compound & system & theory & remark & soft-mode frequency along the a axis [cm^-1] & soft phonon frequency for polarization along b [cm^-1] & soft-mode frequency along the c axis [cm^-1] & fraction of the a-axis ionic permittivity due to the soft mode & relative contribution of the soft mode to the lattice dielectric constant along b & soft-mode dielectric strength normalised to the sum over all polar phonons (E ∥ c) \\
\hline
perovskite SrZrO3 with 1 Sc substituting for Zr and 1 H interstitial per 8 formula units & lowest-energy configuration found, zero stress, space group P1, pseudocubic axes with a ≤ b ≤ c & DFT (LDA) & the same calculation in r2SCAN+rVV10 missed its lab check; the cell is polar, so this may be a frozen ferroelectric's response & 220 & 201 & 225 & 0.12 & 0.12 & 0.10 \\
rutile-phase TiO2 containing 4 Zn and 8 Ta in place of Ti atoms per 12 formula units & most stable configuration found, fully relaxed, P42/mnm symmetry, ideal rutile axes, a ≤ b & DFT (LDA) & the same calculation in r2SCAN+rVV10 missed its lab check; undoped rutile TiO2 comes out much too soft & 161 & 161 & 214 & 0.18 & 0.18 & 0.11 \\
perovskite BaZrO3 with 2 substitutional In_Zr and 1 V_O in 8 formula units & lowest-energy supercell configuration found, free of stress, orthorhombic Pmm2, pseudocubic cell edges a ≤ b ≤ c & r2SCAN+rVV10 & this method missed its lab check; the cell is polar, so this may be a frozen ferroelectric's response; its symmetry isn't settled & 117 & 20 & 101 & 0.23 & 0.29 & 0.37 \\
perovskite CaTiO3 with 2 substitutional Er_Ti and 1 V_O in 8 formula units & lowest-energy configuration found, zero stress, space group P1, pseudocubic axes with a ≤ b ≤ c & r2SCAN+rVV10 & this method missed its lab check; the cell is polar, so this may be a frozen ferroelectric's response & 84 & 100 & 216 & 0.08 & 0.06 & 0.06 \\